First-principles data

RPBE ΔSCF on r2SCAN+rVV10 geometries gives a surface Ir atom (bonded to 9 Ir, and to O of the adsorbate; 0.1 Å above the adsorbate-free surface's top heavy atom) beside reacted MoOCl4 (split into Cl3MoO (on Ir) and Cl (on Ir)) on bare Ir(111) (coverage 0.98 per nm²) (remark: its lab check passed, but had no case like this; other products may be lower) a core-level Ir 4f7/2 binding energy (from the Fermi level, calibrated to one measured line) of 60.75 eV and a core-level Ir 4f7/2 binding-energy shift (relative to the substrate's own line) of -0.06 eV.